Computed values

Compound; System; Functional; Shortest interfacial F-Ir bond, adsorbate F to substrate Ir [Å]
F(ads) on bare Ir(111), atomic adsorption; adsorbate loading of 0.98 per nm²; RPBE; 1.98